compound	system	method	remark	result
O2_ads → 2 O_ads on Rh(111) (CO precoverage = 9.9 nm⁻²)	1.01 nm² cell	harmonic transition-state theory on optB88-vdW//rev-vdW-DF2	the same calculation in rev-vdW-DF2 missed its lab check on clean surfaces' barriers	log10 of the forward rate constant in s⁻¹ (200 °C) 11.5; log10 of the forward rate constant in s⁻¹ (300 °C) 11.7; log10 of the forward rate constant in s⁻¹ (400 °C) 11.9; log10 of the backward rate constant in s⁻¹ (300 °C, per site at unit coverages) -8.4
cleavage of CH3NC(CH2)N* into CH3NC(CH)N* and H* on the Al/Cu-terminated (101) surface of θ-phase CuAl2	-	harmonic transition-state theory on r²SCAN+rVV10//rev-vdW-DF2	the same calculation in rev-vdW-DF2 missed its lab check on barriers	log10 of the forward rate constant in s⁻¹ (200 °C) 4.4; log10 of the forward rate constant in s⁻¹ (300 °C) 6.0; log10 of the forward rate constant in s⁻¹ (400 °C) 7.1; log10 of the backward rate constant in s⁻¹ (300 °C, per site at unit coverages) 2.6
MoBr4* + Si* → MoBr3* + SiBr* step on the Si-terminated hexagonal MoSi2 (10-11) surface	-	harmonic transition-state theory on optB88-vdW//rev-vdW-DF2	the same calculation in rev-vdW-DF2 missed its lab check on barriers; the surface itself rearranges; a much lower path may exist; further bonds break past the saddle	log10 of the forward rate constant in s⁻¹ (200 °C, per site at unit coverages) -2.7; log10 of the forward rate constant in s⁻¹ (300 °C, per site at unit coverages) 0.0; log10 of the forward rate constant in s⁻¹ (400 °C, per site at unit coverages) 2.0; log10 of the backward rate constant in s⁻¹ (300 °C, per site at unit coverages) -3.6
dissociation of WO2Cl2* into WO2Cl* and Cl* on the Si-terminated (112) surface of tetragonal WSi2 precovered with 8.0 Cl atoms/nm²	1.24 nm² cell	harmonic transition-state theory on r²SCAN+rVV10//rev-vdW-DF2	the same calculation in rev-vdW-DF2 missed its lab check on clean surfaces' barriers; the surface itself rearranges; the layer rearranges into a higher form than its reference, and a lower one may exist; an adsorbed state may be short-lived; the layer has a lower arrangement that the search missed; the saddle has no imaginary mode on a rigid slab; may include a further rebuilding of the surface; may be too fast, as any rise to the separated fragments isn't counted	log10 of the forward rate constant in s⁻¹ (200 °C) 10.5; log10 of the forward rate constant in s⁻¹ (300 °C) 10.8; log10 of the forward rate constant in s⁻¹ (400 °C) 11.1
reaction Al(N(CH3)2)2* → Al(N(CH3)2)* + N(CH3)2* on Al/Cu-terminated η2-CuAl(001) (axes b < c < a)	-	harmonic transition-state theory on r²SCAN+rVV10//rev-vdW-DF2	the same calculation in rev-vdW-DF2 missed its lab check on barriers; the barrier may be too low, as DFT didn't follow the whole path	log10 of the forward rate constant in s⁻¹ (200 °C) -1.2; log10 of the forward rate constant in s⁻¹ (300 °C) 1.4; log10 of the forward rate constant in s⁻¹ (400 °C) 3.2; log10 of the backward rate constant in s⁻¹ (300 °C, per site at unit coverages) 6.2
reaction AlCl3* → AlCl2* + Cl* on Al-terminated RuAl(100) precovered with 1.9 chd per nm²	1.61 nm² cell, chd: 1,3-cyclohexadiene	harmonic transition-state theory on rev-vdW-DF2	this method missed its lab check on clean surfaces' barriers; the saddle has no imaginary mode on a rigid slab; may be too fast, as any rise to the separated fragments isn't counted	log10 of the forward rate constant in s⁻¹ (200 °C) 6.6; log10 of the forward rate constant in s⁻¹ (300 °C) 7.7; log10 of the forward rate constant in s⁻¹ (400 °C) 8.5; log10 of the reaction probability per collision from the gas (300 °C, if the layer doesn't block it) 0.0
the reaction Ni(CH2CHCH2)(Cp)* → Ni(CH2CCH2)(Cp)* + H* on Si-terminated NiSi2(111) precovered with 15.6 Ni per nm²	1.15 nm² cell	harmonic transition-state theory on optB88-vdW//rev-vdW-DF2	the same calculation in rev-vdW-DF2 missed its lab check on clean surfaces' barriers; may be too fast, as any rise to the separated fragments isn't counted	log10 of the forward rate constant in s⁻¹ (200 °C) 1.6; log10 of the forward rate constant in s⁻¹ (300 °C) 3.6; log10 of the forward rate constant in s⁻¹ (400 °C) 5.0; log10 of the reaction probability per collision from the gas (300 °C) 0.0
the reaction CH3CH(CH3)OH* → CH3C(CH3)OH* + H* on Mo(110) precovered with 1.8 CH2CHCHCH2 per nm²	1.12 nm² cell	harmonic transition-state theory on RPBE//rev-vdW-DF2	the layer has a lower arrangement that the search missed; may be too fast, as any rise to the separated fragments isn't counted; the reactant is unbound in this method, so this means little	log10 of the forward rate constant in s⁻¹ (200 °C) 2.0; log10 of the forward rate constant in s⁻¹ (300 °C) 3.9; log10 of the forward rate constant in s⁻¹ (400 °C) 5.2